Simulation summary

## clean monoclinic HfO2(-111) surface, Hf atom (in C4H12HfN2; bonded to 2 N, and to 3 O of the surface) of the adsorbed product of the step Hf(NMe2)3* → Hf(NMe2)2* + NMe2* (earlier: Hf(NMe2)4 dissociates at its bond to NMe2), at a coverage of 0.76/nm²
r²SCAN ΔSCF on r²SCAN+rVV10 geometries results
remark: not checked against measurements; the product may have lower forms; less sure for a transition metal in a compound
Hf 4f7/2 core-level shift referenced to Hf bound to 4 N in gaseous TDMAH: 0.62 eV
Hf 4f7/2 initial-state shift vs. Hf bonded to 4 N in gas-phase Hf(NMe2)4: 1.51 eV
hafnium 4f7/2 core-level shift, final-state component, relative to Hf bonded to 4 N in gaseous TDMAH: -0.89 eV